Calculations on Hf2Ta3Si4 (P21/c) with DFT-r2SCAN yield a formation enthalpy of -0.80 eV per atom.

Calculations on Rb3La(PO4)2 (P-3m1) with DFT-r2SCAN yield a formation enthalpy of -2.76 eV per atom.

With DFT-r2SCAN, we obtain for YScPt2 (P21/m) a formation enthalpy of -1.29 eV per atom.

Calculations on Pt2PdGe (C2/m) with DFT-r2SCAN yield a formation enthalpy of -0.37 eV per atom.

Calculations on MgPtGe (F-43m) with DFT-r2SCAN yield a formation enthalpy of -0.61 eV per atom.

With r²SCAN+U, we obtain for MoO2Te (P-1) a formation enthalpy of -1.21 eV per atom.

With DFT-r2SCAN, we obtain for CaAg5Al2 (Immm) a formation enthalpy of -0.11 eV per atom.

With DFT-r2SCAN, we obtain for SrMnPtO6 (P312) a formation enthalpy of -1.60 eV per atom.

With DFT-r2SCAN, we obtain for TaV4Sb4 (I4/m) a formation enthalpy of -0.23 eV per atom.

With r²SCAN+rVV10, we obtain for Y2SbS (R-3m) a formation enthalpy of -1.81 eV per atom.

With DFT-r2SCAN, we obtain for La2Mn3Cu9As7 (P-6) a formation enthalpy of -0.48 eV per atom.

With DFT-r2SCAN, we obtain for L10 CrPt a formation enthalpy of -0.48 eV per atom.

Calculations on U2In3Sn3 (Pmmm) with DFT-r2SCAN yield a formation enthalpy of -0.30 eV per atom.

With DFT-r2SCAN, we obtain for InO(OH) (P213) a formation enthalpy of -1.54 eV per atom.

Calculations on Ba2Pd6AlB (R-3m) with DFT-r2SCAN yield a formation enthalpy of -0.59 eV per atom.

With r²SCAN+rVV10, we obtain for Tl2EuCl8 (P2/c) a formation enthalpy of -1.45 eV per atom.